Ti3Sn in Pm-3m, #221, Zn_Sn, 1-in-8 replacement
functional: DFT (PBEsol)
ΔE_sub: 0.76 eV

rutile MgF2 in P4_2/mnm, #136, O_F, 12.5% O substitution
functional: DFT-LDA
M_tot per cell: 1 Bohr magnetons
largest on-site spin moment: 0.517 Bohr magnetons